compound  symmetry  functional  remark  result  lab value
KLuZnS3  Cmcm  r2SCAN  -  average QTAIM atomic volume of K 21.6 Å^3; average QTAIM atomic volume of Lu 13.6 Å^3; average QTAIM atomic volume of Zn 12.6 Å^3; average QTAIM atomic volume of S 31.8 Å^3  -
C28H26N4S4  P-1  r2SCAN+rVV10 shifted to the HSE06 gap  -  energy at which direct absorption first reaches 10 per micrometre 1.21 eV; ideal PCE at 0.5 μm absorber thickness (direct transitions only) 28.3 %  -
CuSbF6  P-31c  r2SCAN  -  3d orbital population per Cu atom (occupied states) 9.6; copper 3d band centre (filled states only, Fermi level at zero) -0.52 eV; 5s orbital population per Sb atom (occupied states) 0.8; antimony 5s band centre (filled states only, Fermi level at zero) -10.28 eV; 5p orbital population per Sb atom (occupied states) 0.8; antimony 5p band centre (filled states only, Fermi level at zero) -8.41 eV  -
Ba3Mg8Zn3  Immm  r2SCAN  -  width of the hyperbolic frequency range 0.00 eV; absorptive part ε2 of the interband dielectric function averaged from 800 to 2500 nm 44  -
AgIn5Te8  C2  r2SCAN+rVV10  -  volume 34.9 Å³ per atom  -
ZrSe2  P63mc  r2SCAN+rVV10  -  average electron effective mass 0.62 m_0  -
Rb3H6TeO6Cl3  R-3c  r2SCAN  -  K0 19 GPa  -
Zr3CTe3  P21/m  r2SCAN  -  volume 23.4 Å³ per atom  -
YGa5Al  P4/mmm  r2SCAN  -  CIELAB lightness L* 90; CIELAB red-green coordinate a* 0.00; color parameter b* 6; colour coordinate C* (CIELAB) 6  -
CsSnVBr6  P312  r2SCAN+U+rVV10  -  electron effective mass in the ab plane 26 m_0  -
BaSr2MgBr8  P2/m  r2SCAN + spin-orbit coupling  -  SOC-induced valence-band spin splitting 0.00 meV; valence-band spin-splitting strength αv 0.00 eV Å; conduction-band spin splitting 0.00 meV; conduction band spin splitting parameter αc 0.00 eV Å  -
CuAu6Zn2  P4_2/mnm  r2SCAN  -  volume 16.0 Å³ per atom  -
Sc3Si5  P-62m  r2SCAN  -  formation enthalpy -0.63 eV per atom  Sc3Si5 (AlB2 type, P6/mmm): formation enthalpy = -569 kJ/mol, or -0.737 eV/atom (298 K)
KBe2AlF8  R-3m  HSE06  -  calculated direct gap Eg^dir 9.11 eV; calculated SOC-corrected band gap 8.97 eV  -
Ag2NpO4  C2/m  r2SCAN+U  -  NN Np–O separation 1.92 Å; NN Ag–O separation 2.12 Å  -
Sr2RhZn3Ge4  P-4m2  r2SCAN  -  mean atoms-in-molecules (AIM) charge on Sr 1.38 e; mean atoms-in-molecules (AIM) charge on Rh -0.72 e; mean atoms-in-molecules (AIM) charge on Zn 0.03 e; mean atoms-in-molecules (AIM) charge on Ge -0.53 e  -
C11H16O6  P21  HSE06  -  calculated direct gap Eg^dir 5.83 eV; calculated SOC-corrected band gap 5.82 eV  -
LiBiMnF6  P-31c  r2SCAN+U  -  electron effective mass in the ab plane 0.92 m_0; electron effective mass along [001] 1.0 m_0  -
MgAg3Zn2  Cmmm  r2SCAN  -  stiffness coefficient c44 66.6 GPa; stiffness coefficient c55 57.6 GPa; stiffness coefficient c66 13.3 GPa  -
NiZr2N2  I4/mmm  r2SCAN  -  principal EFG component Vzz at the Ni site 3.03 ×10²¹ V/m²; quadrupole asymmetry parameter for nickel 0.00; Ni quadrupolar coupling constant CQ (absolute value) 11.9 MHz; highest Ni NQR frequency 5.93 MHz; principal EFG component Vzz at the Zr site 3.71 ×10²¹ V/m²; quadrupole asymmetry parameter for zirconium 0.00  -
LuNiGe  Pnma  r2SCAN  -  interband contribution to ε2 at 3 eV 12; interband contribution to ε2 at 5 eV 9.1  -
orthorhombic perovskite SrHfO3  Pnma  r2SCAN  -  c-axis hole effective mass 3.2 m_0; hole effective mass along the a axis 4.0 m_0; hole effective mass along the b axis 4.1 m_0  -
CaMnAl9  P63/mmc  r2SCAN  metallic, and in good metals electrons carry most of the heat  ratio of bulk modulus to shear modulus 3.91; speed of longitudinal sound waves 5.91 km/s; transverse sound velocity 2.58 km/s; average speed of sound 2.91 km/s; Debye temp. 332 K; theoretical minimum κL 0.90 W m⁻¹ K⁻¹  -
AgPdBr3  P-1  r2SCAN+rVV10 shifted to the HSE06 gap  -  principal refractive index at 589 nm (40° from a) 2.10; real part of the refractive index at 589 nm with the electric field 37° off the b axis 2.70; index of refraction at 589 nm for light polarized 33° from the c-axis 2.87  -